First-principles data

According to HSE06, hexagonal AsC$_2$Hf$_4$Te(11$\bar{2}$0) surface (P$\bar{6}$m2) (thickness t = 8.6 Å) has a vacuum work function of 3.9 eV.
According to PBEsol+SOC, a (110) slab of AlLaMgY (thickness ≈ 8 Å) has a vacuum work function of 3.5 eV.